DFT results

rev-vdW-DF2 gives cyclo[CH(SiCl)CHCHCHCH] adsorbed on Co/Si-terminated CoSi2(110) a nearest surface Co distance from adsorbate Si of 2.21 angstrom, a shortest bond from adsorbate Si to surface Si of 2.36 angstrom, a nearest surface Si distance from adsorbate C of 1.98 angstrom, a nearest surface Co distance from adsorbate C of 2.10 angstrom, a d(Cl–Si) in the adsorbate of 2.09 angstrom and a d(Si–C) in the adsorbate of 1.90 angstrom. rev-vdW-DF2 gives SiH3SiHSiH3/CoSi(100) with mixed Co/Si termination a nearest surface Co distance from adsorbate Si of 2.29 angstrom, a shortest bond from adsorbate Si to surface Si of 2.78 angstrom, a nearest surface Co distance from adsorbate H of 1.54 angstrom, a max. Si-H bond length (adsorbate) of 1.87 angstrom and a length of the longest Si-Si bond within the adsorbed species of 2.43 angstrom. vdW-DF2 gives SiH2(NEt2)2 adsorbed on bare Co(0001) (coverage 0.68 per nm², intact) (remark: at best metastable, as a reacted form is lower in r2SCAN+rVV10) a minimum Si-Co distance between adsorbate Si and surface Co of 2.33 angstrom.